## bare Mo(110) surface relative to amorphous SiO2 with 4.1 OH nm⁻², initial uptake of MoO2Cl2 after the inhibitor (diethylamino)trimethylsilane (100 Pa; a layer with a one-molecule gap in each cell wherever it stays), precursor at 10 Pa
transition-state theory on r2SCAN+rVV10 (no better than guessing on published processes) results
remark: this method missed its lab check on sticking probabilities; first steps on ideal surfaces, not a film's selectivity; one patch of a glass that a learned potential made; the slab has a lower form; this approach missed its lab check on selectivity; uptake on Mo(110) may be too high
log10 of the relative uptake rate on Mo(110) versus SiO2 at 250 °C: 6.3